{"compound": "LaAg3Sb2", "space_group": "P-3m1", "system": "neutral lanthanum antisite on the silver site (6-fold site), 36-atom cell, μi = μi(pure element)", "method": "MS0", "remark": "doubtful: it includes the strain energy of another functional's geometry", "ΔEf [eV]": -1.23}
{"compound": "ZnSbI", "space_group": "Cmcm", "system": "neutral iodine antisite on the zinc site, 30-atom cell, μi = μi(pure element)", "method": "rVV10", "ΔEf [eV]": 1.36}